Computed values

1. CaBeF4 in I41/a: r2SCAN shifted to the HSE06 gap refractive index at long wavelengths 1.44, electronic permittivity 2.07, refractive index at 589 nm 1.45, birefringence at long wavelengths 0.004, birefringence at 589 nm 0.004, Abbe number 130; vs measured: CaBeF4 (I41/amd): refractive index = 1.393 (at 589 nm, greatest principal value)
2. trigonal LiLuTeS in P3m1, trigonal: r2SCAN shifted to the HSE06 gap + spin-orbit coupling refractive index at long wavelengths 2.41, electronic permittivity 5.83, refractive index at 589 nm 2.58, birefringence at long wavelengths 0.192, birefringence at 589 nm 0.273, onset of direct absorption at 1 per μm 3.26 eV
3. tetragonal CsTl(SeH)2 in I4/m, tetragonal: r2SCAN+rVV10 shifted to the HSE06 gap refractive index at long wavelengths 2.29, electronic permittivity 5.24, refractive index at 589 nm 2.47, birefringence at long wavelengths 0.088, birefringence at 589 nm 0.097, onset of direct absorption at 1 per μm 2.84 eV
4. rhombohedral AgAu3S2 in R-3m, rhombohedral: r2SCAN shifted to the HSE06 gap + spin-orbit coupling refractive index at long wavelengths 2.85, electronic permittivity 8.11, refractive index at 589 nm 3.32, birefringence at long wavelengths 0.268, birefringence at 589 nm 0.473, onset of direct absorption at 1 per μm 2.06 eV
5. monoclinic CaZn2Br6·6H2O in C2/m, monoclinic: r2SCAN+rVV10 shifted to the HSE06 gap refractive index at long wavelengths 1.69, electronic permittivity 2.85, refractive index at 589 nm 1.72, birefringence at long wavelengths 0.038, birefringence at 589 nm 0.040, Abbe number 36
6. monoclinic AcBeZrN3 in P2_1/m, monoclinic: r2SCAN shifted to the HSE06 gap refractive index at long wavelengths 2.69, electronic permittivity 7.23, refractive index at 589 nm 2.99, birefringence at long wavelengths 0.128, birefringence at 589 nm 0.330, onset of direct absorption at 1 per μm 1.70 eV
7. Th4CmO10 in I4/mmm: r2SCAN shifted to the HSE06 gap refractive index at long wavelengths 2.22, electronic permittivity 4.91, refractive index at 589 nm 2.20, birefringence at long wavelengths 0.005, birefringence at 589 nm 0.069, onset of direct absorption at 1 per μm 1.70 eV
8. monoclinic BiGaCr2S6 in P2_1/m, monoclinic: r2SCAN shifted to the HSE06 gap refractive index at long wavelengths 2.91, electronic permittivity 8.48, refractive index at 589 nm 3.37, birefringence at long wavelengths 0.144, birefringence at 589 nm 0.185, onset of direct absorption at 1 per μm 2.21 eV
9. monoclinic aluminium monosulfide (AlS) in C2/m, monoclinic: r2SCAN+rVV10 shifted to the HSE06 gap refractive index at long wavelengths 2.30, electronic permittivity 5.29, refractive index at 589 nm 2.41, birefringence at long wavelengths 0.108, birefringence at 589 nm 0.129, onset of direct absorption at 1 per μm 3.66 eV
10. monoclinic FeCr2O8(NO2) in C2/m, monoclinic: r2SCAN+U+rVV10 shifted to the HSE06 gap refractive index at long wavelengths 2.19, electronic permittivity 4.80, refractive index at 589 nm 2.32, birefringence at long wavelengths 0.114, birefringence at 589 nm 0.126, Abbe number 11
11. sillenite Bi12TiO20: r2SCAN shifted to the HSE06 gap + spin-orbit coupling refractive index at long wavelengths 2.38, electronic permittivity 5.68, refractive index at 589 nm 2.50, Abbe number 15, onset of direct absorption at 1 per μm 3.52 eV, computed onset above band gap 0.28 eV; vs measured: refractive index = 2.7 (single crystal)
12. trigonal Rb3YPu2O9 in P3m1, trigonal: r2SCAN shifted to the HSE06 gap refractive index at long wavelengths 2.16, electronic permittivity 4.66, refractive index at 589 nm 2.29, birefringence at long wavelengths 0.017, birefringence at 589 nm 0.027, onset of direct absorption at 1 per μm 2.81 eV
13. Sr2RhTaO6 in I4/m: r2SCAN shifted to the HSE06 gap refractive index at long wavelengths 2.21, electronic permittivity 4.86, refractive index at 589 nm 2.27, birefringence at long wavelengths 0.002, birefringence at 589 nm 0.008, Abbe number 24
14. trigonal GaSnTaO6 in P-31c, trigonal: r2SCAN shifted to the HSE06 gap refractive index at long wavelengths 2.07, electronic permittivity 4.27, refractive index at 589 nm 2.11, birefringence at long wavelengths 0.077, birefringence at 589 nm 0.079, Abbe number 33
15. monoclinic Na2MnSn2S6 in C2/m, monoclinic: r2SCAN shifted to the HSE06 gap refractive index at long wavelengths 2.36, electronic permittivity 5.58, refractive index at 589 nm 2.53, birefringence at long wavelengths 0.208, birefringence at 589 nm 0.316, onset of direct absorption at 1 per μm 1.99 eV
16. cubic Ra2CaSeO6 in Fm-3m, cubic: r2SCAN shifted to the HSE06 gap refractive index at long wavelengths 1.94, electronic permittivity 3.78, refractive index at 589 nm 1.97, Abbe number 44, onset of direct absorption at 1 per μm 4.39 eV, computed onset above band gap 0.49 eV
17. monoclinic NaZnHf2F11 in C2/m, monoclinic: r2SCAN shifted to the HSE06 gap refractive index at long wavelengths 1.46, electronic permittivity 2.14, refractive index at 589 nm 1.47, birefringence at long wavelengths 0.021, birefringence at 589 nm 0.022, Abbe number 93
18. monoclinic BaAm(PO4)2 in C2/c, monoclinic: r2SCAN shifted to the HSE06 gap refractive index at long wavelengths 1.96, electronic permittivity 3.83, refractive index at 589 nm 2.26, birefringence at long wavelengths 0.135, birefringence at 589 nm 0.397, onset of direct absorption at 1 per μm 2.11 eV
19. ErScO2Se in P21/m: r2SCAN shifted to the HSE06 gap refractive index at long wavelengths 2.28, electronic permittivity 5.22, refractive index at 589 nm 2.38, birefringence at long wavelengths 0.144, birefringence at 589 nm 0.178, Abbe number 18
20. C18H24N6O6S2 in P-1: r2SCAN+rVV10 shifted to the HSE06 gap refractive index at long wavelengths 1.74, electronic permittivity 3.01, refractive index at 589 nm 1.78, birefringence at long wavelengths 0.220, birefringence at 589 nm 0.273, Abbe number 19
21. monoclinic Na2Au2UTe4 in C2/m, monoclinic: r2SCAN+rVV10 shifted to the HSE06 gap refractive index at long wavelengths 3.21, electronic permittivity 10.3, refractive index at 589 nm 3.37, birefringence at long wavelengths 0.279, birefringence at 589 nm 0.343, onset of direct absorption at 1 per μm 0.99 eV
22. trigonal BaLaNpO6 in P-31c, trigonal: r2SCAN shifted to the HSE06 gap + spin-orbit coupling refractive index at long wavelengths 1.97, electronic permittivity 3.87, refractive index at 589 nm 2.03, birefringence at long wavelengths 0.147, birefringence at 589 nm 0.163, Abbe number 18
23. monoclinic Cs2KNpO4 in P2/m, monoclinic: r2SCAN shifted to the HSE06 gap refractive index at long wavelengths 1.88, electronic permittivity 3.53, refractive index at 589 nm 1.94, birefringence at long wavelengths 0.136, birefringence at 589 nm 0.213, Abbe number 13
24. monoclinic Pb2PtNpO6 in C2/m, monoclinic: r2SCAN shifted to the HSE06 gap refractive index at long wavelengths 2.61, electronic permittivity 6.83, refractive index at 589 nm 2.84, birefringence at long wavelengths 0.080, birefringence at 589 nm 0.141, onset of direct absorption at 1 per μm 2.48 eV
25. orthorhombic Ba5Se4S in Immm, orthorhombic: r2SCAN+rVV10 shifted to the HSE06 gap refractive index at long wavelengths 2.17, electronic permittivity 4.73, refractive index at 589 nm 2.30, birefringence at long wavelengths 0.001, birefringence at 589 nm 0.001, Abbe number 11
26. orthorhombic Li2NiCl4 in Cmmm, orthorhombic: r2SCAN+U shifted to the HSE06 gap refractive index at long wavelengths 1.77, electronic permittivity 3.15, refractive index at 589 nm 1.80, birefringence at long wavelengths 0.030, birefringence at 589 nm 0.034, Abbe number 39
27. La2MnN3 in Immm: r2SCAN shifted to the HSE06 gap refractive index at long wavelengths 3.41, electronic permittivity 11.6, refractive index at 589 nm 2.93, birefringence at long wavelengths 0.953, birefringence at 589 nm 0.611, onset of direct absorption at 1 per μm 0.96 eV
28. orthorhombic SrAu2SiTe4 in I222, orthorhombic: r2SCAN+rVV10 shifted to the HSE06 gap refractive index at long wavelengths 3.08, electronic permittivity 9.48, refractive index at 589 nm 3.67, birefringence at long wavelengths 0.427, birefringence at 589 nm 0.813, onset of direct absorption at 1 per μm 1.62 eV
29. triclinic diantimony trisulfide (Sb2S3) in P-1, triclinic: r2SCAN+rVV10 shifted to the HSE06 gap refractive index at long wavelengths 2.69, electronic permittivity 7.22, refractive index at 589 nm 2.95, birefringence at long wavelengths 0.065, birefringence at 589 nm 0.077, onset of direct absorption at 1 per μm 2.78 eV; vs measured: Sb2S3 (amorphous): refractive index = 3.148 (at 633 nm, ellipsometry); Sb2S3 (orthorhombic, Pnma): electronic permittivity = 7.2 (in the basal plane); Sb2S3 (stibnite, Pnma): size of the birefringence = 0.37 (single crystal, at 431 nm, difference of two measured principal indices)
30. tetragonal Cs2AmCl4 in I4/mmm, tetragonal: r2SCAN+rVV10 shifted to the HSE06 gap refractive index at long wavelengths 1.73, electronic permittivity 2.98, refractive index at 589 nm 1.90, birefringence at long wavelengths 0.061, birefringence at 589 nm 0.233, onset of direct absorption at 1 per μm 2.05 eV
31. monoclinic RbKAuP in P2_1/m, monoclinic: r2SCAN+rVV10 shifted to the HSE06 gap refractive index at long wavelengths 2.57, electronic permittivity 6.61, refractive index at 589 nm 3.12, birefringence at long wavelengths 0.577, birefringence at 589 nm 1.027, onset of direct absorption at 1 per μm 1.94 eV
32. Na2ScSbS4 in Imma: r2SCAN shifted to the HSE06 gap refractive index at long wavelengths 2.70, electronic permittivity 7.31, refractive index at 589 nm 3.03, birefringence at long wavelengths 0.065, birefringence at 589 nm 0.086, onset of direct absorption at 1 per μm 2.70 eV